First-principles data

[r2SCAN] Si(100)-(2×1) surface with all dimers doubly occupied by F (one per dimer atom), recoil ejection of SiF from the surface, whole SiF group kicked along the outward surface normal, 3 Si–Si bonds to the surface, group's Si atom 1.51 Å below the topmost atom, 1.18 nm² cell, 0 K: mean length of its Si-Si bonds to the surface (before the kick) = 2.37 Å, Si-F bond length within the group (before the kick) = 1.61 Å, Σq_Bader of the group before the kick = -0.03 e